Formula & Space group & Theory & Result \\
\hline
tetragonal VMo$_5$Cr$_4$ & P4/mmm & r2SCAN meta-GGA & mean Bader basin volume V$_{Bader}$ of V 10.4 Å^3; mean Bader basin volume V$_{Bader}$ of Mo 16.3 Å^3; mean Bader basin volume V$_{Bader}$ of Cr 11.4 Å^3 \\
tetragonal YbAgS$_2$ & I4$_1$/amd & r2SCAN meta-GGA & mean Bader basin volume V$_{Bader}$ of Ag 19.0 Å^3; mean Bader basin volume V$_{Bader}$ of Yb 14.4 Å^3; mean Bader basin volume V$_{Bader}$ of S 25.4 Å^3 \\
Cu3Ag & P21/m & r2SCAN meta-GGA & mean Bader basin volume V$_{Bader}$ of Cu 12.0 Å^3; mean Bader basin volume V$_{Bader}$ of Ag 15.7 Å^3 \\
NaBaMoF6 & P312 & r²SCAN+U & mean Bader basin volume V$_{Bader}$ of Na 7.9 Å^3; mean Bader basin volume V$_{Bader}$ of Ba 26.7 Å^3; mean Bader basin volume V$_{Bader}$ of Mo 13.0 Å^3; mean Bader basin volume V$_{Bader}$ of F 17.4 Å^3 \\
YMgNi & C2/m & r2SCAN meta-GGA & mean Bader basin volume V$_{Bader}$ of Y 18.0 Å^3; mean Bader basin volume V$_{Bader}$ of Mg 12.1 Å^3; mean Bader basin volume V$_{Bader}$ of Ni 31.0 Å^3 \\
C22H16N2O8 & P-1 & r²SCAN+rVV10 & mean Bader basin volume V$_{Bader}$ of C 9.1 Å^3; mean Bader basin volume V$_{Bader}$ of H 4.5 Å^3; mean Bader basin volume V$_{Bader}$ of O 16.7 Å^3; mean Bader basin volume V$_{Bader}$ of N 12.9 Å^3 \\
triclinic SrBi$_7$Ti$_6$O$_{24}$ & P1 & r2SCAN meta-GGA & mean Bader basin volume V$_{Bader}$ of Sr 15.4 Å^3; mean Bader basin volume V$_{Bader}$ of Bi 17.7 Å^3; mean Bader basin volume V$_{Bader}$ of Ti 7.1 Å^3; mean Bader basin volume V$_{Bader}$ of O 12.8 Å^3 \\
Cu2Fe2Br7 & C2/c & r²SCAN+U+rVV10 & mean Bader basin volume V$_{Bader}$ of Cu 14.1 Å^3; mean Bader basin volume V$_{Bader}$ of Fe 14.2 Å^3; mean Bader basin volume V$_{Bader}$ of Br 37.2 Å^3 \\